Simulation summary

Formula & Functional & Valence band offset (WS$_2$ relative to SrIn$_2$P$_2$) [eV] & Conduction band offset (WS$_2$ relative to SrIn$_2$P$_2$) [eV] \\
\hline
hexagonal WS$_2$ (0001)/hexagonal SrIn$_2$P$_2$ (0001) interface & r2SCAN+rVV10 with HSE06 band edges & -0.35 & 0.15 \\